Q: What does HISS give for a Ga atom occupying a Sn lattice site (10-fold site) in hexagonal Pt2Sn3 (space group P6_3/mmc, #194) (Ga doping level: 16.7%)?
A: The mean density of states in a window of roughly ±0.4 eV centred on E_F is 0.226 states/eV per atom.

Q: What does HISS give for trigonal TaNb2W3C3 (space group P3m1, #156)?
A: The mean density of states in a window of roughly ±0.4 eV centred on E_F is 0.283 states/eV per atom.

Q: What does HSE12s give for an I atom occupying a Te lattice site in rhombohedral Pd2Te3 (space group R-3c, #167) (substituted fraction x = 1/18)?
A: The mean density of states in a window of roughly ±0.4 eV centred on E_F is 0.441 states/eV per atom.

Q: What does r²SCAN+rVV10 give for a Pt atom occupying a Rh lattice site in rhombohedral Rh2AgSn4 (space group R-3m, #166) (substituted fraction x = 1/8)?
A: The mean density of states in a window of roughly ±0.4 eV centred on E_F is 0.386 states/eV per atom.

Task: estimate the DFT (r2SCAN) result for a neutral Al-on-Ru antisite in RuPt4Cu2Al (space group P4/mmm) (32-atom cell).
Answer: mean density of states in a window of roughly ±0.4 eV centred on E_F 0.756 states/eV per atom

Task: estimate the r²SCAN+SOC result for Mg substituting for Bi in Pd6ZnBi (space group P4/mmm) (1 in 4).
Answer: mean density of states in a window of roughly ±0.4 eV centred on E_F 0.720 states/eV per atom

Q: What does DFT (r2SCAN) give for Ti2IrRhCo2Al2 (space group P-4m2)?
A: The mean density of states in a window of roughly ±0.4 eV centred on E_F is 0.306 states/eV per atom, the spin polarization ratio near the Fermi energy is 95.77 % and the maximum local spin moment is 1.284 μ_B.

Q: What does hybrid DFT (HSE06) give for a neutral Rh antisite on the La site in tetragonal CaLaRh2 (space group P4/mmm, #123) (32-atom host supercell)?
A: The mean density of states in a window of roughly ±0.4 eV centred on E_F is 0.387 states/eV per atom.

Task: estimate the rMS-RPBEl result for Sc3Zn4Sn2 (space group P-62m).
Answer: mean density of states in a window of roughly ±0.4 eV centred on E_F 0.451 states/eV per atom

Task: estimate the DFT (PBEsol) result for Ni2Co4PdPt (space group Pm).
Answer: mean density of states in a window of roughly ±0.4 eV centred on E_F 1.066 states/eV per atom, spin polarization ratio near the Fermi energy -56.97 %, maximum local spin moment 1.798 μ_B and alloy formation enthalpy from the P3m1 parent compounds NiCo2Pd and NiCo2Pt -2.788 meV atom⁻¹

Task: estimate the HISS result for a neutral Se vacancy (site 1 of 3) in TiSn3S5Se3 (space group P1) (24-atom cell).
Answer: mean density of states in a window of roughly ±0.4 eV centred on E_F 0.029 states/eV per atom

Q: What does hybrid DFT (HSE06) give for a neutral Cu antisite on the Pd site (next to 4 Cu and 8 Pd) in tetragonal NbPd6Cu (space group P4/mmm, #123) (32-atom host supercell)?
A: The mean density of states in a window of roughly ±0.4 eV centred on E_F is 0.425 states/eV per atom.

Q: What does hybrid DFT (HSE06) give for Ni substituting for Pd in Hf4PdGa (space group P4/mcc) (1 in 4)?
A: The mean density of states in a window of roughly ±0.4 eV centred on E_F is 0.806 states/eV per atom.

Q: What does BEEF-vdW give for monoclinic Ag6Al (space group C2/m, #12)?
A: The mean density of states in a window of roughly ±0.4 eV centred on E_F is 0.270 states/eV per atom.

Q: What does DFT (r2SCAN) give for a Zn atom occupying a Pt lattice site (site 4 of 4) in tetragonal Pt9CuSn2 (space group P4/mmm, #123) (substituted fraction x = 1/18)?
A: The mean density of states in a window of roughly ±0.4 eV centred on E_F is 0.574 states/eV per atom.

Q: What does HISS give for an Y atom occupying a La lattice site in hexagonal La3HfBi5 (space group P6_3/mcm, #193) (substituted fraction x = 1/12)?
A: The mean density of states in a window of roughly ±0.4 eV centred on E_F is 0.240 states/eV per atom.

Q: What does DFT (PBEsol) give for a neutral Si vacancy (site 2 of 4) in orthorhombic Si2CGe (space group Pmc2_1, #26) (32-atom host supercell)?
A: The mean density of states in a window of roughly ±0.4 eV centred on E_F is 0.188 states/eV per atom.

Task: estimate the DFT (PBEsol) result for a neutral Al vacancy (site 1 of 2) in orthorhombic Co2NiCuAl4 (space group Amm2, #38) (32-atom host supercell).
Answer: mean density of states in a window of roughly ±0.4 eV centred on E_F 0.551 states/eV per atom

Task: estimate the DFT (r2SCAN) result for an In atom occupying a Ge lattice site in orthorhombic Sc4GeTe3 (space group Cmmm, #65) (substituted fraction x = 1/4).
Answer: mean density of states in a window of roughly ±0.4 eV centred on E_F 0.472 states/eV per atom

Task: estimate the hybrid DFT (HSE06) result for a Hf atom occupying a vanadium lattice site in cubic VCo3 (space group Pm-3m, #221) (Hf doping level: 25%).
Answer: mean density of states in a window of roughly ±0.4 eV centred on E_F 0.289 states/eV per atom

Q: What does hybrid DFT (HSE06) give for a neutral Ag antisite on the Cu site (site 3 of 3) in monoclinic Ag2Cu3NiSn2 (space group Pm, #6) (32-atom host supercell)?
A: The mean density of states in a window of roughly ±0.4 eV centred on E_F is 0.276 states/eV per atom.

Task: estimate the GAM result for hexagonal Co3Si (space group P6_3/mmc, #194).
Answer: mean density of states in a window of roughly ±0.4 eV centred on E_F 1.516 states/eV per atom

Q: What does hybrid DFT (HSE06) give for a Fe atom occupying a Co lattice site (site 1 of 2) in orthorhombic Y5Co2Si (space group Fmmm, #69) (substituted fraction x = 1/8)?
A: The mean density of states in a window of roughly ±0.4 eV centred on E_F is 0.638 states/eV per atom, the spin polarization ratio near the Fermi energy is 4.52 %, the total spin moment per cell is 5.885 μ_B and the maximum local spin moment is 3.009 μ_B.

Q: What does DFT (LDA) give for orthorhombic Fe2AgS3 (space group Cmce, #64)?
A: The mean density of states in a window of roughly ±0.4 eV centred on E_F is 0.817 states/eV per atom.